formula; space group; case; experimental value; method; result
NiNb₂Si₂; Immm, #71; -; -; MACE-MPA-0 (machine-learned potential); lowest ω_opt(Γ) (< 0 if imaginary) 110.5 cm⁻¹
Zn₂AgBa; Fm3̄m, #225; -; -; MACE-MPA-0 (machine-learned potential); lowest ω_opt(Γ) (< 0 if imaginary) 43.01 cm⁻¹
Pd₂LaBaP₂; P3̄m1, #164; -; -; PET-OMat-S (machine-learned potential); lowest ω_opt(Γ) (< 0 if imaginary) 65.78 cm⁻¹
Au₅Mn; P6̄2m, #189; under +4.5% shear between [0001] and [11̄00]; -; PET-OMat-S (machine-learned potential); lowest ω_opt(Γ) (< 0 if imaginary) 47.90 cm⁻¹
TiHfGe₂; P2/m, #10; -; -; PBEsol; lowest ω_opt(Γ) (< 0 if imaginary) 66.50 cm⁻¹
Pb₂La₂S₃OCl₂; Pm, #6; -; -; r2SCAN; "lowest ω_opt(Γ) (< 0 if imaginary) 28.41 cm⁻¹; mean electronic dielectric constant ε∞ 4.583; n_avg (long-wavelength limit, mean over directions) 2.141"
orthorhombic ZnSiN2; Pna21; -0.5% biaxial strain in the (001) plane; ZnSiN2 (Pna21): refractive index = 2.179 (film, at 676.4 nm, in the basal plane, TE min guided mode, assumed to be n_x); PBEsol; "lowest ω_opt(Γ) (< 0 if imaginary) 142.0 cm⁻¹; mean electronic dielectric constant ε∞ 5.191; n_avg (long-wavelength limit, mean over directions) 2.278"
Y₂Ba₂O₅; C2/m, #12; -3% strain applied along the [100] axis; -; r2SCAN; "lowest ω_opt(Γ) (< 0 if imaginary) 87.51 cm⁻¹; mean electronic dielectric constant ε∞ 3.936; n_avg (long-wavelength limit, mean over directions) 1.984"
RbCsGeCl₄; I4mm, #107; -; -; PBEsol; lowest ω_opt(Γ) (< 0 if imaginary) 30.02 cm⁻¹
InB₃N₄; P4̄m2, #115; -; -; HSE06; lowest ω_opt(Γ) (< 0 if imaginary) 155.3 cm⁻¹
BaSrCu2As2; P-3m1; -; -; MACE-MPA-0 (machine-learned potential); lowest ω_opt(Γ) (< 0 if imaginary) 73.75 cm⁻¹
BiLa₄AsSb₂; P2/m, #10; -; -; PET-OMAD-S (machine-learned potential); lowest ω_opt(Γ) (< 0 if imaginary) 23.11 cm⁻¹
Al₃CuZn₂; P3̄m1, #164; -; -; PBEsol; lowest ω_opt(Γ) (< 0 if imaginary) 59.71 cm⁻¹
Sr₃Na₃AsSb₂; P6̄2m, #189; at 1.5 GPa; -; vdW-DF2; lowest ω_opt(Γ) (< 0 if imaginary) 85.22 cm⁻¹
Tl₂MoNaF₆; Fm3̄m, #225; -; -; r2SCAN; lowest ω_opt(Γ) (< 0 if imaginary) 25.95 cm⁻¹
PdBaGe₃; I4mm, #107; at 1 GPa; -; MACE-MPA-0 (machine-learned potential); lowest ω_opt(Γ) (< 0 if imaginary) 84.55 cm⁻¹
CdRh2In; Fm-3m; -; -; HSE06; lowest ω_opt(Γ) (< 0 if imaginary) 160.7 cm⁻¹
zhangpeishanite (BaFCl); -; under +1.2% shear between [001] and [110]; unstrained BaFCl (tetragonal, P4/nmm): refractive index = 1.64 (at 589 nm, single index listed); r2SCAN+D4; "lowest ω_opt(Γ) (< 0 if imaginary) 82.40 cm⁻¹; mean electronic dielectric constant ε∞ 2.828; n_avg (long-wavelength limit, mean over directions) 1.682"
Y₂S₃; Fddd, #70; -; -; HSE06; lowest ω_opt(Γ) (< 0 if imaginary) 52.64 cm⁻¹
alpha-PtTi; -; under +2.25% shear between [100] and [010]; -; PET-OMat-S (machine-learned potential); lowest ω_opt(Γ) (< 0 if imaginary) 65.23 cm⁻¹
Cu₂MgBa; R3̄m, #166; at the lattice parameters of BaMgAu₂; -; MACE-MPA-0 (machine-learned potential); lowest ω_opt(Γ) (< 0 if imaginary) 50.82 cm⁻¹
Al₂InNAs₂; I4̄m2, #119; (001)-plane biaxial strain: +1%; -; r2SCAN; lowest ω_opt(Γ) (< 0 if imaginary) 64.07 cm⁻¹
MgSc₂Ba; Fm3̄m, #225; -; -; vdW-DF3-opt2; lowest ω_opt(Γ) (< 0 if imaginary) 99.25 cm⁻¹
AuV; Pmma, #51; -; -; r2SCAN; lowest ω_opt(Γ) (< 0 if imaginary) 78.38 cm⁻¹